- amorphous InGaZnO4 of low density (4.75 g/cm³), O atom (bonded to 1 In, 1 Ga and 2 Zn; 3.32 Å from the defect) at an O vacancy (charge +2; the missing O was bonded to 2 In and 1 Zn; nearest metals In at 2.2 Å, Zn at 2.3 Å, In at 2.4 Å, Ga at 3.2 Å and In at 3.5 Å): r2SCAN (remark: such values missed their lab check; a learned potential made the glass; includes a lasting rearrangement of the glass) electric quadrupole coupling constant C_Q of the O-17 nucleus 3.28 MHz, quadrupolar asymmetry parameter ηQ 0.25
- non-crystalline In–Ga–Zn oxide with [In]:[Ga]:[Zn] = 3:2:1, O atom (bonded to 3 In and 2 Zn at 2.00 to 2.45 Å), pristine structure from quench run 2: r2SCAN (remark: such values missed their lab check; a learned potential made the glass) electric quadrupole coupling constant C_Q of the O-17 nucleus 1.07 MHz, quadrupolar asymmetry parameter ηQ 0.89